the gas-phase reaction ReCp(CO)2(SMe2) → ReCp(CO)(SMe2) + CO by a collision-limit estimate on PBE0-D3(BJ) (remark: not checked against measurements) => log10 of an upper bound on the high-pressure rate constant in s⁻¹ (200 °C) -14.0, log10 of an upper bound on the high-pressure rate constant in s⁻¹ (300 °C) -8.3, log10 of an upper bound on the high-pressure rate constant in s⁻¹ (400 °C) -4.3
gas-phase reaction Sn(NH2)3(NMe2) → Sn(NH2)2(NMe2) + NH2 by a collision-limit estimate on CCSD(T)//PBE0-D3(BJ) (remark: not checked against measurements) => log10 of an upper bound on the high-pressure rate constant in s⁻¹ (200 °C) -14.7, log10 of an upper bound on the high-pressure rate constant in s⁻¹ (300 °C) -8.9, log10 of an upper bound on the high-pressure rate constant in s⁻¹ (400 °C) -4.8
the gas-phase reaction BH2(NH2) → BH2 + NH2 by a collision-limit estimate on ωB97M-V//PBE0-D3(BJ) (remark: not checked against measurements) => log10 of an upper bound on the high-pressure rate constant in s⁻¹ (200 °C) -47.6, log10 of an upper bound on the high-pressure rate constant in s⁻¹ (300 °C) -36.1, log10 of an upper bound on the high-pressure rate constant in s⁻¹ (400 °C) -27.9
gas-phase reaction [Cu(OtBu)]2 → 2 Cu(OtBu) by a collision-limit estimate on PBE0-D3(BJ) (remark: not checked against measurements) => log10 of an upper bound on the high-pressure rate constant in s⁻¹ (200 °C) -5.3, log10 of an upper bound on the high-pressure rate constant in s⁻¹ (300 °C) -1.0, log10 of an upper bound on the high-pressure rate constant in s⁻¹ (400 °C) 2.0
gas-phase reaction Ti(SiH3)Cl3 → Ti(SiH3)Cl2 + Cl by a collision-limit estimate on ωB97M-V//PBE0-D3(BJ) (remark: not checked against measurements) => log10 of an upper bound on the high-pressure rate constant in s⁻¹ (200 °C) -26.4, log10 of an upper bound on the high-pressure rate constant in s⁻¹ (300 °C) -18.7, log10 of an upper bound on the high-pressure rate constant in s⁻¹ (400 °C) -13.3
gas-phase reaction AgCl(PEt3) → AgCl + PEt3 by a collision-limit estimate on PBE0-D3(BJ) (remark: not checked against measurements) => log10 of an upper bound on the high-pressure rate constant in s⁻¹ (200 °C) -3.7, log10 of an upper bound on the high-pressure rate constant in s⁻¹ (300 °C) 0.2, log10 of an upper bound on the high-pressure rate constant in s⁻¹ (400 °C) 2.8
the gas-phase reaction SnCl3(NC4H8) → SnCl3 + NC4H8, NC4H8: pyrrolidino by a collision-limit estimate on r²SCAN-D4//PBE0-D3(BJ) (remark: not checked against measurements) => log10 of an upper bound on the high-pressure rate constant in s⁻¹ (200 °C) -3.4, log10 of an upper bound on the high-pressure rate constant in s⁻¹ (300 °C) 0.7, log10 of an upper bound on the high-pressure rate constant in s⁻¹ (400 °C) 3.5
gas-phase reaction GeI3 → GeI2 + I by a collision-limit estimate on PBE0-D3(BJ) (remark: not checked against measurements) => log10 of an upper bound on the high-pressure rate constant in s⁻¹ (200 °C) 3.6, log10 of an upper bound on the high-pressure rate constant in s⁻¹ (300 °C) 5.8, log10 of an upper bound on the high-pressure rate constant in s⁻¹ (400 °C) 7.4
gas-phase reaction TeClI → TeCl + I by a collision-limit estimate on ωB97M-V//PBE0-D3(BJ) (remark: not checked against measurements; spin-orbit coupling is treated only roughly) => log10 of an upper bound on the high-pressure rate constant in s⁻¹ (200 °C) -0.3, log10 of an upper bound on the high-pressure rate constant in s⁻¹ (300 °C) 2.4, log10 of an upper bound on the high-pressure rate constant in s⁻¹ (400 °C) 4.3
the gas-phase reaction ZrCl2(OH)2 → ZrCl2(OH) + OH by a collision-limit estimate on CCSD(T)//PBE0-D3(BJ) (remark: not checked against measurements) => log10 of an upper bound on the high-pressure rate constant in s⁻¹ (200 °C) -40.2, log10 of an upper bound on the high-pressure rate constant in s⁻¹ (300 °C) -30.2, log10 of an upper bound on the high-pressure rate constant in s⁻¹ (400 °C) -23.2
the gas-phase reaction SnH2Cl2 → SnHCl2 + H by a collision-limit estimate on PBE0-D3(BJ) (remark: not checked against measurements) => log10 of an upper bound on the high-pressure rate constant in s⁻¹ (200 °C) -14.6, log10 of an upper bound on the high-pressure rate constant in s⁻¹ (300 °C) -9.1, log10 of an upper bound on the high-pressure rate constant in s⁻¹ (400 °C) -5.2
gas-phase reaction ZnHBr → ZnBr + H by a collision-limit estimate on ωB97M(2)//PBE0-D3(BJ) (remark: not checked against measurements) => log10 of an upper bound on the high-pressure rate constant in s⁻¹ (200 °C) -19.9, log10 of an upper bound on the high-pressure rate constant in s⁻¹ (300 °C) -13.6, log10 of an upper bound on the high-pressure rate constant in s⁻¹ (400 °C) -9.1